Simulation summary

At the HSE06 level, the Mn₂TiSe₄ (0 1 0) surface [Cm] (8.7 Å thick film) shows a net magnetization of 1.4 μB/atom. According to PET-OMat-S (machine-learned potential), the NiCu₂Sn₄ (10-11) surface [R-3m] (10.8 Å thick film) has an E_surf of 0.6 J/m2. At the PET-OMAD-S (machine-learned potential) level, Cd substituting for Ga (4-fold site) in Sc3RuCoGa4 [P3] (1 in 12) shows an energy of substitution of 1.1 eV. According to HSE06, a neutral vacancy on the Co sublattice (V(Co)) in Ta₂CoAl₃ [P6₃/mmc] (36-atom simulation cell) has an electronic DOS in a window of about ±0.4 eV centered on the Fermi energy of 0.510 states/eV per atom. According to PET-OMat-S (machine-learned potential), Zr₂TiGa₂ [P4/mbm] has a bulk modulus K of 110 GPa. According to r2SCAN, a Se dopant on a Te site (Se(Te)) in Y₁₀In₃Te₃ [P-62m] (1/6 substitution) has an energy of substitution of -0.3 eV. According to r2SCAN, Ti2Rh3Cu [P-3m1] has a volume of 14 Å3/atom. According to HSE06, the LiNbO3-type MgTiO₃ (11-20) surface [R3c] (7.6 Å thick film) has an ionisation energy of 8.0 eV.